Relaxed structures from a DFT study of interstitial C near the interface of Al2O3 on 4H-SiC(0001)

They can include metastable forms and reference structures, such as a clean host or a free molecule. Learned potentials proposed many of the starting structures, and made any amorphous part.

A periodic cell (Al50C76H4O81Si75, charge -1, net moment 1 μB), relaxed in r2SCAN:
286
Lattice="11.0974 0 0 -0.4268 11.0892 0 0.2194 0.2714 24.2736" pbc="T T T"
C 8.166 0.784 0.115
C 10.312 3.066 0.223
C 7.299 3.732 0.212
C 4.267 4.425 0.173
C 6.471 6.642 0.216
C 0.418 8.188 0.215
C 5.572 9.617 0.16
C 0.041 0.078 0.286
C 5.162 1.504 0.309
C 3.417 7.507 0.251
C 8.662 8.898 0.261
C 2.572 10.464 0.254
C 2.198 2.321 0.368
C 1.28 5.22 0.375
C 9.445 5.964 0.427
Si 6.473 0.251 0.791
Si 8.593 2.506 0.788
Si 5.594 3.256 0.838
Si 4.725 6.179 0.752
Si 6.875 8.389 0.778
Si 0.445 1.826 0.88
Si 7.716 5.436 0.897
Si 1.693 7.003 0.854
Si 3.909 9.198 0.878
Si 0.86 9.883 0.868
Si 8.985 10.67 0.851
Si 3.476 1.057 0.967
Si 2.625 4.04 0.998
Si 10.692 4.726 1.05
Si 9.898 7.684 0.992
C 6.461 0.286 2.717
C 8.592 2.51 2.723
C 5.594 3.257 2.745
C 4.726 6.216 2.697
C 6.897 8.429 2.704
C 3.464 1.046 2.815
C 0.483 1.793 2.776
C 2.61 4.013 2.844
C 7.723 5.461 2.784
C 1.744 6.957 2.766
C 9.872 7.695 2.844
C 3.881 9.196 2.76
C 0.906 9.916 2.766
C 9.014 10.658 2.752
C 10.709 4.73 2.881
Si 5.177 7.94 3.347
Si 1.749 0.548 3.414
Si 9.862 1.293 3.394
Si 6.885 2.017 3.361
Si 3.905 2.777 3.43
Si 8.988 4.224 3.43
Si 6.009 4.986 3.381
Si 3.04 5.749 3.409
Si 8.15 7.194 3.404
Si 2.18 8.683 3.401
Si 10.292 9.432 3.414
Si 7.308 10.152 3.372
Si 4.337 10.9 3.404
Si 0.903 3.5 3.459
Si 0.054 6.468 3.457
C 1.758 0.549 5.304
C 9.87 1.295 5.296
C 6.882 2.022 5.271
C 3.9 2.77 5.312
C 0.909 3.502 5.335
C 9.004 4.237 5.317
C 6.018 4.989 5.28
C 3.042 5.735 5.303
C 0.055 6.465 5.333
C 8.156 7.203 5.296
C 5.176 7.943 5.26
C 2.186 8.682 5.295
C 10.296 9.433 5.302
C 7.309 10.156 5.275
C 4.325 10.901 5.293
Si 6.46 0.299 5.914
Si 3.47 1.042 5.929
Si 0.481 1.777 5.944
Si 8.579 2.515 5.931
Si 5.613 3.262 5.918
Si 2.62 4.005 5.938
Si 10.718 4.735 5.947
Si 7.727 5.479 5.923
Si 4.752 6.225 5.917
Si 1.763 6.96 5.941
Si 9.865 7.705 5.929
Si 6.878 8.436 5.916
Si 3.898 9.173 5.916
Si 0.908 9.912 5.931
Si 9.012 10.659 5.924
C 6.454 0.297 7.799
C 3.472 1.045 7.811
C 0.49 1.777 7.83
C 8.58 2.517 7.82
C 5.62 3.267 7.803
C 2.623 4.002 7.821
C 10.722 4.735 7.827
C 7.742 5.486 7.803
C 4.758 6.226 7.801
C 1.764 6.952 7.821
C 9.87 7.709 7.806
C 6.88 8.437 7.803
C 3.896 9.175 7.807
C 0.913 9.906 7.813
C 9.014 10.662 7.81
Si 5.186 1.539 8.436
Si 4.338 4.499 8.434
Si 9.446 5.989 8.448
Si 3.473 7.448 8.445
Si 8.585 8.937 8.448
Si 10.732 11.134 8.449
Si 8.146 0.79 8.455
Si 2.205 2.278 8.466
Si 10.29 3.002 8.451
Si 7.32 3.777 8.46
Si 1.338 5.226 8.459
Si 6.468 6.711 8.453
Si 0.481 8.181 8.456
Si 5.604 9.662 8.456
Si 2.616 10.412 8.452
C 5.19 1.551 10.305
C 10.28 2.991 10.332
C 4.344 4.498 10.314
C 9.465 6.009 10.317
C 6.48 6.709 10.337
C 3.465 7.439 10.333
C 8.584 8.948 10.328
C 2.617 10.417 10.345
C 10.741 11.123 10.335
C 8.126 0.786 10.354
C 2.22 2.289 10.384
C 7.331 3.801 10.37
C 1.338 5.214 10.356
C 0.491 8.171 10.351
C 5.595 9.651 10.353
Si 0.492 1.771 10.924
Si 8.557 2.511 10.924
Si 5.623 3.273 10.928
Si 10.704 4.737 10.944
Si 4.776 6.223 10.939
Si 3.886 9.158 10.937
Si 9.008 10.669 10.932
Si 6.405 0.285 11.006
Si 3.509 1.047 10.988
Si 2.65 4.031 10.957
Si 7.795 5.544 11.035
Si 1.763 6.927 10.962
Si 9.867 7.731 10.974
Si 6.882 8.427 11
Si 0.923 9.887 10.975
H 0.514 1.716 12.397
H 4.755 6.211 12.426
O 10.603 4.702 12.527
O 6.171 0.271 12.624
O 3.657 1.044 12.638
O 8.431 2.473 12.582
O 5.602 3.246 12.582
O 2.833 4.152 12.613
O 1.851 6.894 12.623
O 9.757 7.917 12.628
O 6.924 8.287 12.598
O 3.762 9.206 12.581
O 0.906 9.686 12.624
O 9.096 10.763 12.571
O 8.025 5.708 12.668
Al 4.216 10.767 13.49
Al 8.119 7.439 13.578
Al 4.019 3.054 13.673
Al 9.353 4.19 13.66
Al 2.08 8.455 13.682
Al 10.143 9.477 13.701
Al 9.572 1.096 13.801
Al 6.893 2.458 13.818
Al 2.566 5.495 13.936
O 10.351 2.686 14.131
O 2.405 2.44 14.509
O 10.489 11.165 14.465
O 7.968 1.083 14.645
O 7.77 3.837 14.605
O 8.705 8.917 14.633
O 5.275 2.186 14.687
O 4.007 4.605 14.744
O 2.801 9.869 14.657
O 2.843 7.105 14.755
O 0.477 8.858 14.833
O 1.231 4.7 14.937
Al 0.755 2.945 14.991
O 9.741 5.334 15.029
Al 1.074 10.758 14.963
C 2.678 1.231 15.234
O 7.578 6.86 15.249
O 5.099 10.569 15.167
Al 7.059 0.186 15.818
Al 7.909 5.182 15.762
Al 0.096 5.565 15.985
Al 4.53 1.338 16.118
Al 8.116 8.415 16.234
Al 3.865 9.589 16.151
Al 4.477 4.445 16.428
Al 2.832 7.169 16.511
O 11.061 2.411 16.584
O 0.95 6.925 16.656
Al 0.354 8.623 16.706
O 0.542 10.558 16.734
O 6.276 4.449 16.779
O 4.567 7.975 16.807
O 6.291 1.389 16.909
O 7.333 10.045 16.893
O 2.338 8.852 16.993
O 4.101 2.847 17.17
O 9.664 8.438 17.19
O 8.928 5.108 17.309
O 3.249 5.563 17.298
O 3.605 10.99 17.282
Al 0.265 0.94 17.516
O 0.348 4.717 17.613
Al 6.796 2.926 17.657
Al 10.041 3.579 17.709
O 7.286 7.459 17.735
Al 1.941 10.435 17.939
O 8.518 2.623 18.002
Al 5.622 7.769 18.218
O 1.857 1.123 18.36
Al 1.87 5.171 18.411
Al 8.663 6.511 18.358
O 9.675 11.256 18.53
Al 3.291 2.154 18.554
O 0.551 9.011 18.675
Al 7.085 10.318 18.681
O 5.525 9.465 18.905
Al 9.883 9.088 19.011
O 10.602 2.657 19.211
O 2.362 3.572 19.209
Al 9.139 1.481 19.355
O 6.179 3.455 19.357
O 7.363 0.828 19.543
O 4.567 1.235 19.518
O 5.361 6.439 19.513
O 9.808 7.258 19.462
O 2.584 10.067 19.529
O 8.173 9.33 19.62
Al 4.252 10.513 19.575
O 1.657 6.414 19.701
O 8.143 5.51 19.755
Al 6.486 5.106 19.925
Al 1.752 8.375 19.854
Al 0.993 2.836 20.088
Al 5.916 2.051 20.449
O 3.39 8.11 20.543
Al 9.414 6.273 20.93
O 1.497 1.374 21.031
Al 4.423 6.881 21.044
O 10.204 9.712 20.956
O 9.607 1.18 21.18
O 0.665 4.16 21.194
Al 1.489 5.793 21.433
Al 8.513 9.188 21.412
O 4.521 10.332 21.381
Al 11.138 0.279 21.479
O 4.43 2.578 21.621
O 3.411 5.473 21.609
O 1.362 8.976 21.557
O 8.273 7.397 21.718
O 7.193 2.334 21.799
O 6.445 5.144 21.775
O 10.989 6.8 21.766
O 5.723 7.875 21.839
O 9.232 4.674 22.022
Al 3.032 9.342 21.964
O 7.271 10.362 21.973
Al 2.988 1.446 22.089
Al 8.258 0.946 22.366
Al 7.641 3.95 22.518
Al -0.019 8.482 22.548
Al 5.736 9.605 22.452
Al 3.928 4.065 22.615
Al 6.872 6.783 22.56
Al 10.831 4.19 22.731
O 2.747 10.96 23
O 0.363 0.366 23.136
O 3.531 8.071 23.098
O 9.364 9.137 23.122
O 2.595 2.807 23.169
O 1.228 5.235 23.224
H 5.356 1.771 23.488
H 9.72 6.283 23.613

A periodic cell (Al50C76H4O81Si75, charge -1, net moment 1 μB), relaxed in r2SCAN:
286
Lattice="11.0974 0 0 -0.4268 11.0892 0 0.2194 0.2714 24.2736" pbc="T T T"
C 8.163 0.773 0.12
C 10.314 3.053 0.21
C 7.302 3.723 0.207
C 4.267 4.413 0.171
C 6.47 6.631 0.219
C 0.422 8.18 0.209
C 5.572 9.604 0.175
C 0.042 0.065 0.287
C 5.162 1.49 0.309
C 3.413 7.491 0.261
C 8.664 8.888 0.256
C 2.571 10.454 0.272
C 2.198 2.311 0.37
C 1.279 5.21 0.372
C 9.446 5.952 0.422
Si 6.473 0.24 0.799
Si 8.594 2.496 0.783
Si 5.596 3.244 0.833
Si 4.725 6.164 0.755
Si 6.878 8.375 0.782
Si 8.986 10.658 0.85
Si 0.445 1.814 0.878
Si 7.717 5.424 0.895
Si 1.69 6.989 0.86
Si 3.908 9.183 0.888
Si 0.859 9.871 0.877
Si 3.478 1.047 0.973
Si 2.625 4.028 0.998
Si 10.692 4.712 1.043
Si 9.9 7.671 0.984
C 6.461 0.268 2.719
C 8.594 2.493 2.72
C 5.595 3.239 2.742
C 4.726 6.196 2.697
C 6.899 8.41 2.705
C 9.015 10.639 2.749
C 3.464 1.03 2.818
C 0.484 1.775 2.774
C 2.611 3.995 2.844
C 7.725 5.442 2.782
C 1.743 6.937 2.768
C 9.874 7.676 2.837
C 3.881 9.175 2.765
C 0.906 9.897 2.77
C 10.711 4.71 2.876
Si 5.178 7.918 3.349
Si 1.749 0.529 3.414
Si 9.863 1.274 3.391
Si 6.887 1.999 3.36
Si 3.907 2.759 3.43
Si 8.991 4.205 3.428
Si 6.011 4.966 3.38
Si 3.04 5.729 3.411
Si 8.153 7.174 3.401
Si 2.179 8.661 3.404
Si 10.292 9.411 3.412
Si 7.31 10.132 3.371
Si 4.336 10.881 3.405
Si 0.904 3.481 3.458
Si 0.054 6.447 3.455
C 1.759 0.524 5.303
C 9.872 1.269 5.292
C 6.884 1.998 5.269
C 3.903 2.744 5.312
C 0.912 3.477 5.333
C 9.008 4.212 5.314
C 6.021 4.963 5.279
C 3.044 5.709 5.304
C 0.057 6.438 5.331
C 8.159 7.177 5.292
C 5.177 7.915 5.258
C 2.186 8.653 5.295
C 10.297 9.406 5.297
C 7.31 10.129 5.271
C 4.325 10.874 5.291
Si 6.46 0.271 5.908
Si 3.47 1.016 5.928
Si 0.482 1.751 5.943
Si 8.583 2.489 5.927
Si 5.615 3.237 5.918
Si 2.623 3.977 5.94
Si 10.722 4.708 5.949
Si 7.73 5.453 5.92
Si 4.753 6.196 5.918
Si 1.764 6.931 5.943
Si 9.867 7.677 5.926
Si 6.88 8.407 5.911
Si 3.899 9.144 5.912
Si 0.908 9.884 5.928
Si 9.014 10.631 5.917
C 6.454 0.262 7.788
C 3.473 1.012 7.809
C 0.492 1.747 7.827
C 8.584 2.486 7.814
C 5.622 3.236 7.802
C 2.627 3.967 7.822
C 10.73 4.704 7.83
C 7.747 5.455 7.798
C 4.76 6.189 7.804
C 1.765 6.916 7.824
C 9.873 7.677 7.801
C 6.881 8.402 7.795
C 3.897 9.137 7.798
C 0.913 9.871 7.807
C 9.016 10.628 7.799
Si 8.146 0.755 8.437
Si 5.191 1.505 8.43
Si 4.337 4.461 8.443
Si 9.451 5.958 8.444
Si 6.471 6.675 8.45
Si 3.475 7.412 8.443
Si 8.585 8.902 8.437
Si 5.603 9.625 8.445
Si 2.618 10.373 8.441
Si 10.733 11.102 8.44
Si 2.206 2.244 8.471
Si 10.294 2.97 8.452
Si 7.325 3.745 8.454
Si 1.349 5.188 8.469
Si 0.483 8.147 8.456
C 8.123 0.745 10.323
C 5.198 1.513 10.296
C 10.283 2.959 10.339
C 4.344 4.452 10.331
C 9.474 5.976 10.311
C 6.483 6.666 10.334
C 3.467 7.394 10.331
C 8.581 8.909 10.313
C 5.59 9.606 10.337
C 2.618 10.368 10.325
C 10.739 11.087 10.322
C 2.221 2.243 10.389
C 7.339 3.767 10.362
C 1.36 5.165 10.371
C 0.493 8.132 10.353
Si 0.49 1.729 10.929
Si 8.555 2.464 10.904
Si 5.636 3.231 10.921
Si 10.719 4.709 10.94
Si 4.779 6.181 10.94
Si 3.882 9.111 10.93
Si 9.002 10.632 10.904
Si 6.409 0.237 10.991
Si 3.515 0.995 10.965
Si 2.662 3.966 11.007
Si 7.808 5.509 11.026
Si 1.768 6.885 10.969
Si 9.865 7.7 10.972
Si 6.878 8.389 10.988
Si 0.922 9.855 10.962
H 0.499 1.672 12.407
H 4.756 6.176 12.428
O 8.412 2.376 12.548
O 10.656 4.737 12.526
O 9.065 10.731 12.536
O 6.179 0.174 12.6
O 3.672 0.949 12.591
O 5.658 3.223 12.576
O 1.857 6.859 12.631
O 9.738 7.901 12.625
O 6.904 8.246 12.585
O 3.744 9.142 12.581
O 0.901 9.677 12.61
O 2.858 4.037 12.686
O 8.057 5.686 12.661
Al 4.213 10.729 13.433
Al 8.098 7.421 13.579
Al 9.549 1.111 13.746
Al 9.417 4.315 13.689
Al 2.072 8.477 13.665
Al 10.072 9.468 13.689
Al 7.043 2.518 13.83
Al 4.215 3.086 13.759
Al 2.56 5.473 13.958
O 10.27 2.731 14.106
O 10.354 11.119 14.469
O 7.858 3.913 14.597
O 8.656 8.895 14.621
O 2.763 9.993 14.604
O 8 1.097 14.655
O 5.563 2.352 14.781
O 4.029 4.631 14.774
O 2.831 7.128 14.755
O 0.456 8.88 14.818
C 1.975 1.567 14.893
O 3.32 1.904 14.893
Al 0.976 10.803 14.871
O 1.263 4.644 14.986
O 9.8 5.444 15.045
Al 0.62 2.907 15.057
O 5.069 10.686 15.161
O 7.541 6.856 15.25
Al 7.079 0.216 15.814
Al 7.92 5.212 15.793
Al 0.148 5.58 16.021
Al 4.683 1.478 16.082
Al 3.799 9.719 16.111
Al 8.089 8.423 16.231
Al 4.505 4.508 16.463
Al 2.839 7.244 16.509
O 10.83 2.457 16.635
O 0.974 6.969 16.678
Al 0.334 8.666 16.683
O 0.485 10.627 16.695
O 6.308 4.495 16.807
O 4.541 8.089 16.804
O 2.314 8.949 16.936
O 7.318 10.057 16.884
O 6.34 1.382 16.983
O 3.419 11.23 17.065
O 4.172 2.895 17.196
O 9.644 8.452 17.187
O 8.947 5.158 17.32
O 3.278 5.629 17.308
Al 0.172 0.984 17.496
Al 6.776 2.965 17.707
O 0.369 4.737 17.651
O 7.261 7.484 17.728
Al 10.005 3.639 17.783
Al 1.89 10.527 17.876
O 8.472 2.715 18.127
Al 5.604 7.831 18.208
O 1.782 1.197 18.347
Al 1.903 5.199 18.426
Al 8.654 6.562 18.361
Al 3.301 2.139 18.515
O 9.608 11.294 18.54
O 0.536 9.068 18.656
Al 7.089 10.375 18.676
O 5.511 9.531 18.895
Al 9.867 9.118 19.012
O 2.402 3.585 19.196
O 10.586 2.695 19.267
Al 9.118 1.533 19.407
O 6.129 3.493 19.385
O 2.617 10.091 19.411
O 4.568 1.218 19.507
O 5.347 6.493 19.515
O 9.805 7.292 19.469
O 7.346 0.855 19.59
O 8.147 9.344 19.614
O 1.686 6.459 19.704
Al 4.263 10.508 19.674
O 8.127 5.551 19.75
Al 1.758 8.441 19.83
Al 6.469 5.147 19.928
Al 1.023 2.838 20.061
Al 5.906 2.065 20.455
O 3.39 8.177 20.562
Al 9.413 6.295 20.929
O 10.184 9.734 20.941
O 1.501 1.375 21.031
Al 4.404 6.918 21.048
O 9.602 1.196 21.213
O 0.698 4.17 21.181
Al 1.492 5.813 21.428
Al 8.501 9.199 21.405
O 4.503 10.348 21.442
Al 11.134 0.292 21.482
O 1.351 9.053 21.533
O 4.418 2.571 21.624
O 3.416 5.493 21.607
O 8.265 7.41 21.721
O 7.187 2.35 21.808
O 6.447 5.161 21.777
O 11 6.828 21.756
O 5.712 7.891 21.857
O 9.245 4.684 22.008
Al 3.012 9.346 22.024
O 7.262 10.369 21.981
Al 2.975 1.45 22.103
Al 8.244 0.955 22.377
Al 7.648 3.964 22.512
Al -0.017 8.506 22.539
Al 5.742 9.609 22.479
Al 3.922 4.071 22.609
Al 6.866 6.791 22.563
Al 10.845 4.179 22.712
O 2.732 10.964 23.023
O 0.378 0.341 23.137
O 3.499 8.042 23.107
O 9.365 9.142 23.116
O 2.585 2.814 23.172
O 1.225 5.24 23.219
H 5.354 1.755 23.489
H 9.722 6.268 23.608

A periodic cell (Al50C76H4O81Si75, charge -1, net moment 1 μB), relaxed in r2SCAN:
286
Lattice="11.0974 0 0 -0.4268 11.0892 0 0.2194 0.2714 24.2736" pbc="T T T"
C 8.167 0.781 0.123
C 10.312 3.067 0.226
C 7.299 3.731 0.218
C 4.269 4.422 0.173
C 6.474 6.639 0.217
C 0.42 8.187 0.214
C 5.574 9.612 0.171
C 0.046 0.074 0.291
C 5.162 1.5 0.31
C 3.419 7.5 0.261
C 8.663 8.895 0.26
C 2.574 10.459 0.263
C 2.2 2.321 0.37
C 1.282 5.222 0.387
C 9.446 5.963 0.428
Si 6.473 0.248 0.796
Si 8.592 2.505 0.792
Si 5.594 3.254 0.84
Si 4.727 6.175 0.755
Si 6.877 8.385 0.784
Si 0.445 1.825 0.878
Si 7.716 5.433 0.901
Si 1.693 7.003 0.862
Si 3.91 9.193 0.885
Si 0.86 9.879 0.875
Si 8.987 10.666 0.851
Si 3.476 1.054 0.97
Si 2.626 4.039 0.999
Si 9.899 7.683 0.991
Si 10.693 4.726 1.057
C 6.456 0.283 2.718
C 8.586 2.509 2.724
C 5.589 3.255 2.746
C 4.723 6.212 2.697
C 6.893 8.425 2.707
C 9.01 10.654 2.749
C 3.459 1.044 2.815
C 0.477 1.791 2.773
C 2.606 4.011 2.844
C 7.718 5.458 2.787
C 1.739 6.956 2.77
C 9.867 7.692 2.842
C 3.877 9.191 2.763
C 0.902 9.912 2.768
C 10.703 4.729 2.884
Si 1.742 0.545 3.409
Si 9.854 1.29 3.389
Si 6.878 2.014 3.362
Si 3.9 2.775 3.428
Si 8.981 4.222 3.432
Si 6.003 4.984 3.384
Si 3.035 5.748 3.409
Si 8.145 7.191 3.406
Si 5.172 7.935 3.35
Si 2.175 8.68 3.404
Si 10.286 9.428 3.412
Si 7.303 10.148 3.372
Si 4.331 10.896 3.403
Si 0.897 3.499 3.456
Si 0.049 6.467 3.459
C 1.746 0.546 5.295
C 9.854 1.291 5.287
C 6.869 2.019 5.27
C 3.89 2.767 5.308
C 0.899 3.5 5.327
C 8.992 4.235 5.316
C 6.006 4.987 5.282
C 3.033 5.735 5.3
C 0.046 6.464 5.332
C 8.144 7.2 5.298
C 5.165 7.938 5.261
C 2.177 8.679 5.295
C 10.284 9.43 5.297
C 7.297 10.151 5.272
C 4.315 10.896 5.289
Si 6.447 0.293 5.911
Si 3.457 1.037 5.918
Si 0.465 1.773 5.928
Si 8.566 2.512 5.928
Si 5.6 3.261 5.917
Si 2.611 4.005 5.929
Si 10.707 4.733 5.941
Si 7.714 5.476 5.925
Si 4.739 6.222 5.922
Si 1.755 6.959 5.941
Si 9.854 7.702 5.927
Si 6.865 8.433 5.918
Si 3.889 9.168 5.915
Si 0.895 9.909 5.923
Si 8.998 10.655 5.917
C 6.436 0.29 7.793
C 3.453 1.039 7.794
C 0.465 1.773 7.803
C 8.56 2.514 7.815
C 5.603 3.266 7.8
C 2.61 4.005 7.805
C 10.709 4.734 7.818
C 7.724 5.483 7.804
C 4.739 6.222 7.811
C 1.753 6.953 7.82
C 9.854 7.705 7.801
C 6.86 8.435 7.805
C 3.882 9.169 7.804
C 0.895 9.9 7.8
C 8.995 10.657 7.799
Si 8.126 0.783 8.446
Si 5.168 1.535 8.42
Si 2.176 2.279 8.423
Si 10.274 3.001 8.434
Si 4.321 4.493 8.439
Si 1.324 5.228 8.447
Si 9.43 5.985 8.441
Si 8.566 8.931 8.442
Si 2.597 10.401 8.436
Si 10.713 11.13 8.43
Si 7.302 3.774 8.461
Si 6.449 6.709 8.458
Si 3.458 7.451 8.46
Si 0.465 8.176 8.451
Si 5.582 9.66 8.467
C 8.099 0.778 10.34
C 5.16 1.545 10.281
C 2.175 2.291 10.31
C 10.263 2.993 10.313
C 4.321 4.485 10.332
C 1.324 5.216 10.341
C 9.449 6.003 10.307
C 6.456 6.706 10.341
C 0.474 8.164 10.344
C 8.562 8.94 10.317
C 2.589 10.406 10.32
C 10.716 11.119 10.309
C 7.311 3.796 10.377
C 3.449 7.447 10.357
C 5.565 9.651 10.372
Si 3.451 1.051 10.892
Si 0.468 1.765 10.892
Si 8.548 2.5 10.897
Si 5.61 3.252 10.935
Si 2.608 4.006 10.924
Si 10.693 4.738 10.923
Si 4.754 6.218 10.949
Si 8.987 10.66 10.915
Si 6.371 0.29 11.008
Si 7.779 5.55 11.036
Si 1.748 6.923 10.975
Si 9.85 7.725 10.961
Si 6.86 8.429 11.005
Si 3.854 9.175 10.989
Si 0.896 9.885 10.954
H 0.507 1.724 12.366
H 4.729 6.186 12.44
O 3.486 1.128 12.525
O 8.468 2.425 12.548
O 10.647 4.726 12.511
O 9.097 10.746 12.543
O 6.12 0.32 12.621
O 5.605 3.169 12.6
O 2.734 4.035 12.605
O 1.847 6.877 12.637
O 9.754 7.904 12.61
O 6.909 8.304 12.601
O 3.682 9.277 12.636
O 0.876 9.691 12.6
O 8.01 5.753 12.652
Al 3.929 2.893 13.47
Al 8.115 7.452 13.565
Al 4.181 10.956 13.579
Al 9.499 4.229 13.715
Al 2.069 8.514 13.678
Al 10.193 9.432 13.693
Al 9.612 1.056 13.765
Al 7.092 2.513 13.782
Al 2.566 5.44 13.948
O 10.358 2.667 14.127
O 10.478 11.099 14.442
O 8.051 1.044 14.643
O 7.921 3.896 14.569
O 8.727 8.906 14.616
O 3.944 4.435 14.712
O 2.886 7.1 14.746
O 2.732 10.144 14.675
C 4.647 1.692 14.754
O 0.508 8.768 14.79
O 1.926 1.643 14.921
Al 1.092 11.028 14.908
O 5.855 2.396 15.031
O 1.284 4.555 14.985
Al 0.702 2.815 15.095
O 9.844 5.387 15.057
O 5.243 10.32 15.177
O 7.612 6.853 15.25
Al 7.975 5.195 15.763
Al 6.707 11.179 15.774
Al 0.189 5.511 16.021
Al 3.883 9.569 16.107
Al 8.169 8.407 16.225
Al 4.507 4.342 16.385
Al 2.886 7.136 16.511
Al 4.75 1.26 16.553
Al 0.414 8.606 16.618
O 10.934 2.399 16.661
O 1.023 6.883 16.688
O 0.617 10.646 16.661
O 6.308 4.418 16.792
O 4.562 7.944 16.85
O 2.347 8.85 16.912
O 7.431 10.014 16.905
O 6.444 1.207 17.121
O 9.733 8.444 17.159
O 4.172 2.794 17.316
O 8.951 5.089 17.32
O 3.284 5.494 17.274
O 3.585 10.94 17.282
Al 0.274 0.946 17.549
Al 6.845 2.911 17.687
O 0.378 4.689 17.66
O 7.324 7.445 17.735
Al 10.041 3.582 17.776
Al 1.93 10.404 17.934
O 8.533 2.629 18.091
Al 5.66 7.761 18.222
O 1.886 1.131 18.36
Al 1.905 5.179 18.422
Al 8.684 6.496 18.364
O 0.593 9.051 18.64
O 9.716 11.246 18.574
Al 3.282 2.169 18.694
Al 7.106 10.346 18.666
O 5.554 9.469 18.899
Al 9.907 9.096 18.972
O 10.61 2.659 19.277
O 2.369 3.591 19.277
Al 9.164 1.473 19.41
O 6.199 3.437 19.378
O 9.833 7.264 19.449
O 4.598 1.191 19.537
O 5.387 6.435 19.521
O 2.607 10.057 19.517
O 7.397 0.816 19.628
O 8.2 9.344 19.605
Al 4.277 10.462 19.629
O 1.683 6.431 19.706
O 8.166 5.503 19.76
Al 6.506 5.095 19.93
Al 1.774 8.381 19.853
Al 0.988 2.862 20.145
Al 5.965 2.019 20.46
O 3.419 8.118 20.547
Al 9.428 6.282 20.928
O 1.518 1.378 21.04
Al 4.441 6.876 21.045
O 10.23 9.7 20.969
O 9.63 1.168 21.22
O 0.66 4.194 21.218
Al 1.5 5.813 21.447
Al 8.526 9.19 21.396
O 4.534 10.316 21.415
Al 11.159 0.269 21.488
O 4.434 2.566 21.617
O 3.42 5.474 21.611
O 1.381 8.968 21.555
O 8.279 7.401 21.705
O 7.208 2.332 21.825
O 6.455 5.141 21.778
O 10.996 6.81 21.766
O 5.732 7.869 21.851
O 9.231 4.688 22.033
Al 3.044 9.327 21.989
O 7.284 10.349 21.986
Al 3.001 1.44 22.11
Al 8.265 0.935 22.382
Al 7.648 3.951 22.529
Al -0.017 8.497 22.542
Al 5.757 9.591 22.472
Al 3.938 4.062 22.614
Al 6.888 6.779 22.561
Al 10.825 4.219 22.75
O 2.755 10.952 23.009
O 0.398 0.343 23.142
O 3.529 8.05 23.107
O 9.365 9.133 23.122
O 2.599 2.811 23.17
O 1.231 5.251 23.236
H 5.359 1.768 23.49
H 9.717 6.286 23.615
